Computed values

crystal & symmetry & system & method & remark & surface energy γ [J m⁻²] \\
\hline
Au$_{3}$Ba$_{2}$(10-11) surface & #166 & film thickness 12.2 Å & GGA-PBEsol & - & 0.69 \\
K2LiScCl6 & I4/m & (100) surface, 13.8 Å film & MS0 & doubtful: it includes the strain energy of another functional's geometry & 0.29 \\